| Formula | System | Theory | Remark | Result |
|---|---|---|---|---|
| (0001)-oriented hexagonal La₂O₃ with a hydroxylated surface carrying 10.0 OH sites per nm² | surface O atom (bonded to O and 5 La; 3.5 Å below the adsorbate-free surface's top heavy atom) beside reacted F2 (split into 2 × F (on La)), θ = 0.83 nm⁻² | r2SCAN ΔSCF on r2SCAN+rVV10 geometries | its lab check passed, but had no case like this; one of several forms of this termination; the surface is metastable, as it has a lower form; the substrate's O line converged slowly; other products may be lower; a little less sure, as it converged slowly | O 1s binding energy shift relative to the substrate peak 3.08 eV; final-state (screening) contribution to the O 1s binding energy shift from the substrate line 0.43 eV |
| thermal ALD of MoSi2 on Mo/Si-terminated tetragonal MoSi2(110) from Mo(C6H6)2, then Si2H6 | doses: 10 Pa for 2 s then 100 Pa for 10 s, with 5 s purges | a mean-field microkinetic model on r2SCAN+rVV10//rev-vdW-DF2 (worse than guessing on published processes) | this model missed its lab check; the model has no sink for the precursor's carbon, so any that stays limits growth; no growth of MoSi2, with solid SiC favoured; that may be false, as this functional puts deposition too far uphill | net GPC (Mo, 200 °C) 0.0069 atoms/nm²; net GPC (Si, 200 °C) 0.014 atoms/nm²; net GPC (Mo, 300 °C) 0.00 atoms/nm²; net GPC (Si, 300 °C) 0.00 atoms/nm²; net GPC (Mo, 400 °C) 0.00 atoms/nm²; net GPC (Si, 400 °C) 0.00 atoms/nm² |